Simulation summary

According to r2SCAN, the (100) surface of Ir4CuGa3 (I4/mmm) (8.5 Å film) has a surface energy of 1.86 J/m2.

At the r2SCAN level, tetragonal Cl₅FLuY (#107) shows a volume of 32.2 Å³/atom.